Simulation summary

AlAs, substitutional Hf on the Al site, defect charge of +1 by r²SCAN → isotropic on-site force constant of Hf 14.2 eV/Å²
the reaction CH3C(CH2)(CH3)N* → CH3C(CH3)N* + CH2* on Si-terminated Mo3Si(110) by optB88-vdW//rev-vdW-DF2 (remark: not checked against measurements) → reaction energy for separately adsorbed reactants and products 0.52 eV
Si dangling bond back-bonded to three C atoms near the SiO2/4H-SiC(1-100) interface, 0.3 Å deep in the 4H-SiC, measured from interface 1 by HSE06 (remark: one site in one model) → net magnetic moment (spin only) in charge state 0 1 Bohr magnetons, length of the shortest bond formed by the Si atom, with C, charge state 0 1.883 Å, IAO partial charge on Si (charge state 0) 0.78 e, max. Hirshfeld spin per atom (Si, q = 0) 0.58 Bohr magnetons
clean Mo(110) surface, benzenethiol adsorbed, cell footprint 1.12 nm² by rev-vdW-DF2//r2SCAN+rVV10 (remark: this method missed its lab check on desorption) → E_ads of the molecule (negative = bound) -3.43 eV
initially bare AlN(10-10), after adsorbing 4.3 Cl per nm², 0.93 nm² cell by r2SCAN+rVV10 (remark: a rebuilt layer, which a real surface needn't reach) → Bader charge state (average net charge) of newly added Cl attached to 1 Al -0.84 e, d(Cl-Al), mean for added Cl bonded to 1 Al 2.118 Å
gas-phase dissociative ionization e⁻ + Pt(MeCp)Me3 → Pt(MeCp)Me2 + CH3⁺ + 2 e⁻ by PBE0-D3(BJ)//ωB97X-D3(BJ) (remark: not checked against measurements) → thermochemical reaction threshold ΔE(0 K) 12.16 eV
electron-induced dipolar dissociation of gaseous OsO3F2 into F⁻ and OsO3F⁺ by ωB97M-V//ωB97X-D3(BJ) (remark: not checked against measurements) → thermochemical reaction threshold ΔE(0 K) 9.26 eV
wurtzite BeO (space group P63mc), N on O's site, neutral, 1 unpaired electron, 1e20 defects/cm³, averaged over directions by HSE06 (partly with r2SCAN force constants) + T-matrix and Boltzmann transport (remark: the same calculation in r2SCAN missed its lab check; leaves out scattering by the defect's spin or reorientation) → lattice thermal conductivity κL at 200 K 313 W/m-K, lattice thermal conductivity κL at 400 K 173 W/m-K, lattice thermal conductivity κL at 600 K 117 W/m-K
clean Cu(111) surface, reaction CoCp2 → Co(C5H5)* + C5H5* (CoCp2 = bis(cyclopentadienyl)cobalt) at a full inhibitor layer of aniline (bound by aniline → C6H6N* + ½ H2; 5.4 per nm²), less one molecule per cell,, supercell area 1.48 nm², p_gas = 10 Pa by transition-state theory on r2SCAN+rVV10 (remark: not checked against measurements; a surface atom is drawn up, over an unknown barrier; from a constrained structure, not a true saddle; the final products' energy is unknown; with estimated vibrations) → log10 of the net rate per site in s⁻¹ at 150 °C, ignoring competing reactions -36.7, log10 of the net rate per site in s⁻¹ at 250 °C, ignoring competing reactions -29.7, log10 of the net rate per site in s⁻¹ at 350 °C, ignoring competing reactions -24.9
gas-phase reaction AsH2(tBu) + NH3 → AsH(tBu)(NH2) + H2 by ωB97M(2)//PBE0-D3(BJ) (remark: not checked against measurements; the barrier from the reactants' complex may be much higher) → one-step barrier height in enthalpy at 298 K with respect to the free reactants 234.6 kJ/mol
SiFN(CH3)2(ads) → SiN(CH3)2(ads) + F(ads) on Si-terminated TaSi2(10-12) by harmonic transition-state theory on rev-vdW-DF2 (remark: this method missed its lab check on barriers) → log10 of the forward rate constant in s⁻¹ at 200 °C 4.0, log10 of the forward rate constant in s⁻¹ at 300 °C 5.7, log10 of the forward rate constant in s⁻¹ at 400 °C 7.0, log₁₀(k_−1/s⁻¹), reverse step, per site with θ = 1 for each reacting adsorbate, T = 300 °C 6.1
amorphous HfSiO4 network, one H2O molecule, one amorphous cell, at its Hf2Si5O7 ring bottleneck, nearest atom 1.82 Å from the center in the gas-free matrix, minimum penetrant–matrix distance H–O 1.77 Å by r2SCAN+rVV10 (remark: not checked against measurements; a learned potential made the glass; for the intact gas, which may also react with the glass) → ETS − E_gas for permeation (TS: highest point of the easiest path through the glass, gas: free-gas reference state) 0.16 eV, energy barrier for diffusion along the easiest path through the glass (highest point minus lowest-energy site) 1.56 eV, ΔZPE (permeation barrier) 0.11 eV
elementary step SiH3OH* + * → SiH2OH* + H* on Ru(10-15) by RPBE//rev-vdW-DF2 (remark: it probably has a faster way to split; no saddle, as the path falls straight to the products; a reactant or product has no intact minimum) → barrier along the proposed path, relative to the gas-phase reactant -2.14 eV
the gas-phase dissociative electron attachment e⁻ + Si(NH2)(OMe) → Si(NH2)⁻ + OCH3 by PBE0-D3(BJ)//ωB97X-D3(BJ) (remark: not checked against measurements; a ground state's spin is unsure) → thermochemical reaction threshold ΔE(0 K) 4.25 eV
Mo at the Ru/TiN coincidence phase boundary, (0001) plane of Ru against the Ti-terminated (111) plane of TiN, 1 solute per 1.01 nm², 16:13 surface unit cell match, twist angle 13.9°, TiN strain 0.3% and 0.3% by RPBE (remark: the same calculation in r2SCAN missed its lab check; an idealized interface, with no sites tried inside the TiN; the conductor would break within itself first) → effect of solute on work of separation, per solute atom, Rice-Wang (positive = cohesion-enhancing, negative = embrittling), Ru-side fracture surface carrying the solute -0.28 eV
the gas-phase dissociative ionization e⁻ + ZnCl(NEt2) → Zn(NEt2)⁺ + Cl + 2 e⁻ by B2GP-PLYP-D3(BJ)//ωB97X-D3(BJ) (remark: not checked against measurements) → thermochemical reaction threshold ΔE(0 K) 11.70 eV